Simulation summary

## monoclinic (P21/c) ZrO2 with Ca on 3.12% of the cation sites and Mo on 3.12% of the cation sites, stress-free, one quasi-random Zr30CaMoO64 cell
r2SCAN+rVV10 results
remark: not checked against measurements
ε_∞ (mean): 4.99

## (101)-oriented α-cristobalite SiO2 with a single-silanol surface concentration of 4.9 × 10¹⁴ cm⁻², C atom (in C6H16NSi; bonded to 3 H and C; one of 2 alike) of the adsorbed product of the step O-H* + SiMe3(NEt2) → O-SiMe2(NEt2)* + CH4, coverage 0.61 per nm²
r2SCAN ΔSCF on r2SCAN+rVV10 geometries results
remark: its lab check passed, but had no case like this; the product may have lower forms
binding energy E_b of the carbon 1s level with respect to the vacuum level of the surface without adsorbates (calibrated to one measured line): 290.33 eV

## gaseous TiH2⁻, quartet, anion of: titanium dihydride
ωB97X-D3(BJ) results
remark: a ground state's spin is unsure
Hirshfeld charge on Ti: -0.41 e
partial charge per H atom (Hirshfeld): -0.29 e
Hirshfeld spin population ρ_spin(Ti): 2.92
unpaired spin population on each hydrogen from Hirshfeld analysis: 0.04

## CuAl (110) (#12), outer planes as cut: Al/Cu/Al/Al at depths of 0.0/0.4/0.8/1.3 Å, axes: 12.1 × 4.1 × 6.9 Å
optB88-vdW//rev-vdW-DF2 results
remark: not checked against measurements; the surface reconstructs far from this termination
specific surface energy (at mid-range chemical potentials): 1.4 J/m²

## bare W(110), C atom (in C8H10O2Ru; bonded to O and Ru, and to 3 W of the surface; C-O 1.38 Å, C-Ru 2.10 Å, C-surface W 2.05 to 2.33 Å) of reacted tricarbonyl(2,3-dimethylbutadiene)ruthenium (split into C8H10O2Ru (on W) and CO (on W)), coverage 0.88 per nm²
r2SCAN ΔSCF on r2SCAN+rVV10 geometries results
remark: not checked against measurements; other products may be lower
C 1s core-level shift (work function of the adsorbate-free surface added) with respect to C bound to O and Ru in gaseous Ru(dmbd)(CO)3: -3.71 eV
initial-state part of the C 1s shift (relative to C bonded to O and Ru in gaseous Ru(dmbd)(CO)3, after adding the adsorbate-free surface's work function): -0.22 eV
final-state (screening) part of the C 1s shift (relative to C bonded to O and Ru in gaseous Ru(dmbd)(CO)3, after adding the adsorbate-free surface's work function): -3.49 eV

## bare, unpassivated (110) GaAs, surface Ga atom (bonded to 3 As, and to N of the adsorbate; 0.4 Å below the adsorbate-free surface's top heavy atom) beside intact adsorbed pyridine, coverage 0.74 per nm²
r2SCAN ΔSCF on r2SCAN+rVV10 geometries results
remark: its lab check passed, but had no case like this; its calibration, in a metal, may not carry over
binding energy E_b of the gallium 2p3/2 level with respect to the vacuum level of the surface without adsorbates (calibrated to one measured line): 1121.90 eV

## the gas-phase dissociative ionization e⁻ + NbF4Cl → NbF4 + Cl⁺ + 2 e⁻
PBE0-D3(BJ)//ωB97X-D3(BJ) results
remark: not checked against measurements
0 K thermochemical threshold energy: 16.56 eV

## reactant complex of the gas-phase oxidative addition Rh(C2H4)(acac) + CH3CH2I → Rh(C2H4)(C2H5)(acac)I, singlet; acac: acetylacetonate
ωB97M-V//ωB97X-D3(BJ) results
remark: not checked against measurements
relative enthalpy ΔH at 298 K (isolated reactants taken as zero): -101.4 kJ mol⁻¹

## non-crystalline HfO2 with 6.7 surface OH groups per square nanometer, reaction [C4H9S]* + Ru(tmm)(CO)3 → [C4H9S]Ru(tmm)(CO)2* + CO (Ru(tmm)(CO)3 = tricarbonyl(trimethylenemethane)ruthenium) at a full inhibitor layer of butanethiol (bound by BuSH + OH* → C4H9S* + H2O; 3.3 per nm²), 1.19 nm² cell, gas at 10 Pa
transition-state theory on optB88-vdW//r2SCAN+rVV10 results
remark: not checked against measurements; an unconfirmed saddle; one patch of a glass that a learned potential made; with estimated vibrations
lg(r_net / s⁻¹) per site, competing pathways excluded, T = 150 °C: -9.7
lg(r_net / s⁻¹) per site, competing pathways excluded, T = 250 °C: -7.8
lg(r_net / s⁻¹) per site, competing pathways excluded, T = 350 °C: -6.5

## clean Mo(110), Pt atom (in C8H13Pt; bonded to 3 C, and to 3 Mo of the surface) of the adsorbed product of the step Pt(MeCp)Me3 → Pt(MeCp)Me2* + Me*, coverage 0.89 per nm²
r2SCAN ΔSCF on r2SCAN+rVV10 geometries results
remark: its lab check passed, but had no case like this; its calibration, in a metal, may not carry over; the product may have lower forms; less sure for a transition metal in a compound
Fermi-referenced Pt 4f7/2 XPS binding energy calibrated to a single measured peak: 72.25 eV

## ordered In0.125Al0.875N (#8), H_i center, an ordered alloy
DD-RSH-CAM results
remark: a lower state may be missing; this method missed its lab check
highest thermodynamically stable charge state: 1 e
lowest charge state that is stable: -1 e

## solid Fe(C5H4SiMe3)2 (C5H4SiMe3 has SMILES C[Si](C)(C)c1cc[cH-]c1), molecular crystal, space group P21/c, 2 formula units per primitive cell
r2SCAN-D4//rev-vdW-DF2 results
remark: the same calculation in rev-vdW-DF2 missed its lab check on differences between like compounds
electronic sublimation energy (no vibrational corrections): 102.6 kJ mol⁻¹
subl. enthalpy (298 K, ΔE_static − 2RT approximation): 97.6 kJ mol⁻¹
D4 contribution to ΔE_sub (static): 77.2 kJ mol⁻¹